[r²SCAN] Al₂Pd₃Ba [No. 191]: calculated band gap = 0.00 eV
[HSE06] MoPtMgO₆ [No. 113]: calculated band gap = 2.04 eV
[PBE0] α-lithium metaaluminate [No. 166]: calculated band gap = 9.23 eV
[r²SCAN] WV₆O₁₄ [No. 136]: calculated band gap = 0.00 eV